First-principles data

| Compound | Space group | Theory | Work function [eV] |
|---|---|---|---|
| LuRh2Pb(211) slab | Fm-3m | PBEsol | 3.79 |
| RhPdBi2(11-20) slab | P-3m1 | r2SCAN+rVV10 | 4.54 |